Simulation summary

formula & space group & functional & result \\
\hline
Co$_3$NiSe$_2$S$_6$ & C2/m, No. 12 & r2SCAN+rVV10 & mean distance from Se to its 3 nearest neighbours 2.346 Å; mean distance from S to its 3 nearest neighbours 2.239 Å \\
Zr2TaSe5Te & Cm & r2SCAN+D3(BJ) & mean distance from Se to its 3 nearest neighbours 2.653 Å \\
Hf2PtS2Te3Se & Cm & r2SCAN+D3(BJ) & mean distance from Se to its 3 nearest neighbours 2.592 Å; mean distance from Te to its 3 nearest neighbours 2.840 Å \\
PdNb$_2$Se$_6$ & C2/m, No. 12 & r2SCAN+D3(BJ) & mean distance from Se to its 3 nearest neighbours 2.594 Å \\
SnPt$_2$STe$_4$Se & Cm, No. 8 & r2SCAN+D3(BJ) & mean distance from Se to its 3 nearest neighbours 2.682 Å; mean distance from Te to its 3 nearest neighbours 2.757 Å \\
Ge2TeSe4S2 & Cm & r2SCAN+rVV10 & mean distance from Se to its 3 nearest neighbours 2.610 Å; mean distance from S to its 3 nearest neighbours 2.572 Å \\
Hf$_2$Zr$_2$SeS$_3$Te$_4$ & Cm, No. 8 & r2SCAN+D3(BJ) & mean distance from Se to its 3 nearest neighbours 2.716 Å; mean distance from S to its 3 nearest neighbours 2.592 Å \\
Sn$_4$S$_4$TeSe$_3$ & Pm, No. 6 & r2SCAN+D3(BJ) & mean distance from Se to its 3 nearest neighbours 2.701 Å; mean distance from Te to its 3 nearest neighbours 2.871 Å \\